Calculated properties

| compound | symmetry | system | method | result |
|---|---|---|---|---|
| In6Al2P5Sb3 | Pm | Ru substituting for In (site 5 of 6), 1 in 12 | DFT-r2SCAN | a 7.345 Å; unit cell dimension b 4.218 Å; unit-cell edge length c 14.12 Å; average distance from the dopant site to its 4 nearest neighbors 2.335 Å; change in average atomic volume -2.508 % |
| Ga3AlPAs3 | P3m1 | Sb substituting for P, 1 in 4 | DFT-r2SCAN | a 3.991 Å; unit-cell edge length c 13.14 Å; average distance from the dopant site to its 4 nearest neighbors 2.577 Å; change in average atomic volume 2.269 % |